LDA gives KNbO6SrZr (space group F-43m, cubic) a ΔHf of -3.26 eV atom⁻¹.
Stillinger-Weber (force field) predicts that Cd3HgS2Se2 (space group P3m1, trigonal) (biaxially strained by +2% in the (0001) plane) (remark: without LO-TO splitting) has a highest-frequency Γ mode without LO–TO splitting of 349 cm-1.
PBEsol+D3(BJ) gives BrHgP (space group Cm, monoclinic) an electronic DOS in a window of about ±0.2 eV centered on the Fermi energy of 0.132 states/eV per atom.
PBEsol gives AgMo (space group Cmmm, orthorhombic) a lowest Γ-point phonon frequency excluding acoustic modes (imaginary reported as negative) of 127.7 cm-1.